Simulation summary

compound, space group, case, method, remark, charge-state transition level (3+/2+) referenced to the VBM [eV], charge-state transition level (3+/2+) under the CBM [eV], charge-state transition level (2+/1+) referenced to the VBM [eV], charge-state transition level (2+/1+) under the CBM [eV], charge-state transition level (1+/0) referenced to the VBM [eV], charge-state transition level (1+/0) under the CBM [eV]
Mg2ZnN2, "I4/mmm, No. 139", point defect V_{N}, DD-RSH-CAM, further charges may be stable, 0.13, 1.65, 0.66, 1.12, 1.75, 0.04